Calculated properties

| compound | space group | system | method | result |
|---|---|---|---|---|
| trigonal ordered In0.5Al0.5Sb | P3m1 | (11-20) in-plane biaxial strain of +3% | HSE12s | theoretical smallest direct gap 0.492 eV |
| rock-salt calcium monotelluride | - | under 1.5 GPa pressure | HISS | theoretical smallest direct gap 3.862 eV |
| Sn3Si2Ge | Imm2 | -1.5% biaxial strain in the (001) plane, other dimensions held | HSE06 | theoretical smallest direct gap 1.147 eV; energy relative to the unstrained cell 6.014 meV/atom; mean in-plane stress, positive in tension -2.375 GPa |
| wurtzite-stannite Cu2CdSiSe4 | - | -1% uniaxial deformation along [100] | LDA+U | theoretical smallest direct gap 0.625 eV |
| monoclinic Bi2TlO4F | C2/m | - | HSE06 | theoretical smallest direct gap 2.716 eV |
| trigonal ordered Cd0.375Zn0.625S | P3m1 | at the lattice parameters of Mg3Zn5S8 | r2SCANh | theoretical smallest direct gap 2.600 eV |
| rhombohedral NaPSe2 | R-3m | - | PBEsol | theoretical smallest direct gap 1.010 eV |
| BiBr3 | C2/m | - | rVV10 | theoretical smallest direct gap 2.440 eV |
| triclinic Be2Zn4Se4STe | P1 | - | r²SCAN | theoretical smallest direct gap 2.232 eV |
| tetragonal calcium platinum selenide (Ca2PtSe) | P4/mmm | - | HSE06 | theoretical smallest direct gap 1.565 eV; hole mass (harmonic mean over directions) 0.268 m_e |
| Al7PSb6 | I-4m2 | - | r2SCAN+D4 | theoretical smallest direct gap 1.169 eV |
| trigonal sodium lead sulfide (Na2PbS2) | P-3m1 | - | HSE06 | theoretical smallest direct gap 2.567 eV |